First-principles data

CuGe2As3 (0 1 0) surface (#44), d_slab = 17.7 Å
functional: HISS+SOC
remark: doubtful: it includes the strain energy of another functional's geometry
specific surface energy: 0.86 J m⁻²

RuCoNi2Si8 (#139), neutral Ru_{Si} defect (site 1 of 2), 24-atom simulation cell, with respect to the elemental phases
functional: DFT-PBEsol
remark: doubtful: it relaxed to a cell whose proportions differ from the given one's by over 8%
defect formation enthalpy ΔHf: 1.06 eV

CaRu6P4 (#187)
functional: LAK
N(E) within ~0.4 eV of EF: 0.493 states/eV per atom

ordered Mg0.5Cd0.5S (1 0 0) surface (#33), d_slab = 10.6 Å
functional: hybrid DFT (HSE06)
ionization potential (IP): 6.85 eV

Ca2Ge3O8 (1 1 0) surface (#12), d_slab = 10.3 Å
functional: hybrid DFT (HSE06)
specific surface energy: 0.89 J m⁻²

W2N3 (P63/mmc), F substituting for N (6-fold site), 16.7% F
functional: HSE06+D3(BJ)
N(E) within ~0.4 eV of EF: 0.327 states/eV per atom

Y2ScCu3 (P4/mmm), (101) surface, 15.9 Å film
functional: DFT (r2SCAN)
specific surface energy: 1.55 J m⁻²

AgTeI (1 1 0) surface (#12), d_slab = 11.7 Å
functional: DFT (LDA)
remark: doubtful
WF: 5.63 eV